Calculated properties

CaMgAuIn in Cmc2_1
functional: r2SCAN meta-GGA
E_f: -0.64 eV/atom

Ni2Sn in P6_3/mmc
functional: DFT-LDA
remark: doubtful: it includes the strain energy of another functional's geometry
E_f: -0.07 eV/atom